First-principles data

K13Fe4O17 (#2), gap: HSE06, wavelength: 589, thickness: 500 / an independent-particle absorption spectrum (r²SCAN+U, shifted to HSE06's gap) / computed absorption onset relative to the band gap 0.00 eV / index of refraction at 589 nm 2.11 / birefringence at a wavelength of 589 nm 0.374
LiSrSb (#194), gap: HSE06, wavelength: 589, thickness: 500 / an independent-particle absorption spectrum (r²SCAN, shifted to HSE06's gap) / computed absorption onset relative to the band gap 0.46 eV / polarization anisotropy of the absorption onset 0.53 eV / linear absorption coefficient at a wavelength of 589 nm 4.36 per μm / maximum theoretical power conversion efficiency (PCE) of a solar absorber layer 500 nm thick 18.0 % / index of refraction at 589 nm 3.57 / birefringence at a wavelength of 589 nm 0.394
KCr2F6 (P-1), gap: HSE06, wavelength: 589, thickness: 500 / an independent-particle absorption spectrum (r²SCAN+U, shifted to HSE06's gap) / computed absorption onset relative to the band gap 0.05 eV / linear absorption coefficient at a wavelength of 589 nm 0.00 per μm / maximum theoretical power conversion efficiency (PCE) of a solar absorber layer 500 nm thick 4.2 % / index of refraction at 589 nm 1.51 / birefringence at a wavelength of 589 nm 0.044 / Abbe number Vd 22.9
Co3As2O6 (#217), gap: HSE06, wavelength: 589, thickness: 500 / an independent-particle absorption spectrum (r²SCAN+U, shifted to HSE06's gap) / computed absorption onset relative to the band gap 0.04 eV / polarization anisotropy of the absorption onset 0.08 eV / linear absorption coefficient at a wavelength of 589 nm 0.00 per μm / maximum theoretical power conversion efficiency (PCE) of a solar absorber layer 500 nm thick 0.2 % / index of refraction at 589 nm 1.93 / birefringence at a wavelength of 589 nm 0.003
anti-Ruddlesden–Popper Ca4As2O (I4/mmm), gap: HSE06, wavelength: 589, thickness: 500 / an independent-particle absorption spectrum (r²SCAN, shifted to HSE06's gap) / computed absorption onset relative to the band gap 0.26 eV / index of refraction at 589 nm 2.97 / birefringence at a wavelength of 589 nm 0.259
B-type promethia, gap: HSE06, wavelength: 589, thickness: 500 / an independent-particle absorption spectrum (PBE, shifted to HSE06's gap) (remark: 4f levels left out) / computed absorption onset relative to the band gap 0.29 eV / polarization anisotropy of the absorption onset 0.18 eV / linear absorption coefficient at a wavelength of 589 nm 0.00 per μm / maximum theoretical power conversion efficiency (PCE) of a solar absorber layer 500 nm thick 0.0 % / index of refraction at 589 nm 2.09 / birefringence at a wavelength of 589 nm 0.046
Na3LuSnO5 (C2/m), gap: HSE06, wavelength: 589, thickness: 500 / an independent-particle absorption spectrum (r²SCAN, shifted to HSE06's gap) / computed absorption onset relative to the band gap 0.14 eV / polarization anisotropy of the absorption onset 0.06 eV / linear absorption coefficient at a wavelength of 589 nm 0.00 per μm / maximum theoretical power conversion efficiency (PCE) of a solar absorber layer 500 nm thick 0.0 % / index of refraction at 589 nm 1.82 / birefringence at a wavelength of 589 nm 0.074
CsScHfO4 (#2), gap: HSE06, wavelength: 589, thickness: 500 / an independent-particle absorption spectrum (r²SCAN, shifted to HSE06's gap) / computed absorption onset relative to the band gap 0.28 eV / polarization anisotropy of the absorption onset 0.13 eV / linear absorption coefficient at a wavelength of 589 nm 0.00 per μm / maximum theoretical power conversion efficiency (PCE) of a solar absorber layer 500 nm thick 0.0 % / index of refraction at 589 nm 1.85 / birefringence at a wavelength of 589 nm 0.113
K5Th2F13 (#38), gap: HSE06, wavelength: 589, thickness: 500 / an independent-particle absorption spectrum (r²SCAN, shifted to HSE06's gap) / computed absorption onset relative to the band gap 0.05 eV / index of refraction at 589 nm 1.49 / birefringence at a wavelength of 589 nm 0.003
lanthanum chromate(V) (LaCrO4) (#141), gap: own, wavelength: 589, thickness: 500 / r²SCAN / computed absorption onset relative to the band gap 1.63 eV / computed EP at the smallest direct gap 0.00 eV / linear absorption coefficient at a wavelength of 589 nm 5.75 per μm / maximum theoretical power conversion efficiency (PCE) of a solar absorber layer 500 nm thick 0.5 %
chalcopyrite BeSiAs2, gap: HSE06, wavelength: 589, thickness: 500 / an independent-particle absorption spectrum (r²SCAN+rVV10, shifted to HSE06's gap) / computed absorption onset relative to the band gap 1.26 eV / polarization anisotropy of the absorption onset 0.04 eV / linear absorption coefficient at a wavelength of 589 nm 0.00 per μm / maximum theoretical power conversion efficiency (PCE) of a solar absorber layer 500 nm thick 3.2 % / index of refraction at 589 nm 3.34 / birefringence at a wavelength of 589 nm 0.002
Sn5Sb2Te6Se2 (P-3m1), gap: HSE06, wavelength: 589, thickness: 500 / an independent-particle absorption spectrum (r²SCAN+rVV10, shifted to HSE06's gap) / computed absorption onset relative to the band gap 0.16 eV / polarization anisotropy of the absorption onset 0.03 eV / linear absorption coefficient at a wavelength of 589 nm 115.20 per μm / maximum theoretical power conversion efficiency (PCE) of a solar absorber layer 500 nm thick 4.2 % / index of refraction at 589 nm 4.55 / birefringence at a wavelength of 589 nm 0.230